monoclinic Mo$_{3}$Te$_{2}$Se$_{4}$ (Cm)
functional: r2SCAN+D3(BJ)
mean distance from Te to its 3 nearest neighbours: 2.707 Å

Bi4STeSe4 (Cm, #8)
functional: HSE06+D3
mean distance from Te to its 3 nearest neighbours: 3.006 Å
mean distance from Se to its 3 nearest neighbours: 2.951 Å

monoclinic Sc$_{2}$In$_{4}$TeS$_{7}$ (Pm)
functional: r2SCAN+D3(BJ)
mean distance from Te to its 3 nearest neighbours: 2.806 Å
mean distance from S to its 3 nearest neighbours: 2.554 Å

monoclinic Bi$_{4}$STe$_{5}$ (Cm)
functional: HSE06+D3
mean distance from Te to its 3 nearest neighbours: 3.109 Å

Pb3Hg3SeTe4S (Cm)
functional: r²SCAN
mean distance from Te to its 3 nearest neighbours: 2.937 Å
mean distance from S to its 3 nearest neighbours: 2.681 Å

InSb2Te2Se2 (P2/m)
functional: rev-vdW-DF2
mean distance from Te to its 3 nearest neighbours: 3.030 Å
mean distance from Se to its 3 nearest neighbours: 2.922 Å

monoclinic WHfTe$_{4}$ (Cm)
functional: r2SCAN+rVV10
mean distance from Te to its 3 nearest neighbours: 2.824 Å

monoclinic Ta$_{2}$WTe$_{3}$S$_{3}$ (Cm)
functional: r2SCAN+D3(BJ)
mean distance from Te to its 3 nearest neighbours: 2.797 Å
mean distance from S to its 3 nearest neighbours: 2.458 Å

monoclinic Ba$_{2}$Sc$_{2}$Au$_{2}$Te$_{5}$Se (Pm)
functional: HSE06
mean distance from Te to its 3 nearest neighbours: 2.904 Å
mean distance from Se to its 3 nearest neighbours: 2.751 Å

FeNb2Te6 (C2/m)
functional: rVV10
mean distance from Te to its 3 nearest neighbours: 2.829 Å

InSb2Te3Se (Pm)
functional: rev-vdW-DF2
mean distance from Te to its 3 nearest neighbours: 3.070 Å
mean distance from Se to its 3 nearest neighbours: 2.901 Å

Sc2In4Te3S5 (Pm)
functional: r2SCAN+D3(BJ)
mean distance from Te to its 3 nearest neighbours: 2.866 Å
mean distance from S to its 3 nearest neighbours: 2.559 Å

monoclinic Bi$_{2}$TeSe$_{2}$ (Cm)
functional: r2SCAN+D3(BJ)
mean distance from Te to its 3 nearest neighbours: 3.027 Å
mean distance from Se to its 3 nearest neighbours: 2.972 Å

monoclinic Sb$_{4}$As$_{2}$TeSe$_{3}$ (Cm)
functional: r2SCAN+D3(BJ)
mean distance from Te to its 3 nearest neighbours: 2.994 Å
mean distance from Se to its 3 nearest neighbours: 2.791 Å

monoclinic Pt$_{4}$Se$_{6}$TeS (Cm)
functional: rev-vdW-DF2
mean distance from Te to its 3 nearest neighbours: 2.655 Å
mean distance from S to its 3 nearest neighbours: 2.443 Å

monoclinic ZrSn$_{3}$Te$_{8}$ (P2/m)
functional: rev-vdW-DF2
mean distance from Te to its 3 nearest neighbours: 3.014 Å

monoclinic SnPt$_{2}$STe$_{5}$ (Cm)
functional: r2SCAN+D3(BJ)
mean distance from Te to its 3 nearest neighbours: 2.788 Å

monoclinic NbTi$_{2}$TeSe$_{5}$ (Cm)
functional: r2SCAN+rVV10
mean distance from Te to its 3 nearest neighbours: 2.772 Å
mean distance from Se to its 3 nearest neighbours: 2.569 Å

monoclinic Ba$_{2}$Sc$_{2}$Au$_{2}$Te$_{3}$Se$_{3}$ (Pm)
functional: HSE06
mean distance from Te to its 3 nearest neighbours: 2.939 Å
mean distance from Se to its 3 nearest neighbours: 2.710 Å

monoclinic Ta$_{3}$TeSe$_{5}$ (Cm)
functional: r2SCAN+D3(BJ)
mean distance from Te to its 3 nearest neighbours: 2.857 Å
mean distance from Se to its 3 nearest neighbours: 2.592 Å

monoclinic Sb$_{2}$AsTe$_{2}$ (C2/m)
functional: r2SCAN+D3(BJ)
mean distance from Te to its 3 nearest neighbours: 2.992 Å

monoclinic Sn$_{3}$Sb$_{6}$Te$_{11}$Se (Cm)
functional: r2SCAN+rVV10
mean distance from Te to its 3 nearest neighbours: 3.078 Å
mean distance from Se to its 3 nearest neighbours: 2.822 Å

monoclinic V$_{3}$Te$_{4}$Se$_{2}$ (Cm)
functional: r2SCAN+D3(BJ)
mean distance from Te to its 3 nearest neighbours: 2.675 Å
mean distance from Se to its 3 nearest neighbours: 2.492 Å

Ni4TeSSe6 (Cm)
functional: r2SCAN+D3(BJ)
mean distance from Te to its 3 nearest neighbours: 2.521 Å
mean distance from S to its 3 nearest neighbours: 2.279 Å

monoclinic BaScAuTe$_{3}$ (P2$_{1}$/m)
functional: HSE06
mean distance from Te to its 3 nearest neighbours: 2.910 Å

monoclinic Hf$_{2}$TeSe$_{7}$ (Pm)
functional: r²SCAN
mean distance from Te to its 3 nearest neighbours: 2.860 Å
mean distance from Se to its 3 nearest neighbours: 2.686 Å

monoclinic Ba$_{4}$Sn$_{3}$TeS$_{12}$ (Pm)
functional: PBEsol
mean distance from Te to its 3 nearest neighbours: 2.533 Å
mean distance from Sn to its 3 nearest neighbours: 2.526 Å

monoclinic CsRbAg$_{6}$Te$_{3}$S (Cm)
functional: HSE06
mean distance from Te to its 3 nearest neighbours: 2.663 Å
mean distance from S to its 3 nearest neighbours: 2.413 Å

PbBi2TeSe3 (P2/m)
functional: r2SCAN+rVV10
mean distance from Te to its 3 nearest neighbours: 3.042 Å
mean distance from Se to its 3 nearest neighbours: 2.992 Å